Simulation summary

Formula & Space group & Case & Theory & Result \\
\hline
La4Ag3Cu & P4/mmm & Cd substituting for Ag (8-fold site), 1 in 12 & DFT (r2SCAN) & lattice constant a 3.778 Å; c lattice constant 15.12 Å; mean dopant–neighbour distance over the 8 closest atoms 3.356 Å; atomic volume change ΔΩ/Ω0 0.522 % \\
Mg4Ag3 & R-3 & - & DFT (r2SCAN) & lattice constant a 12.44 Å; c lattice constant 5.793 Å \\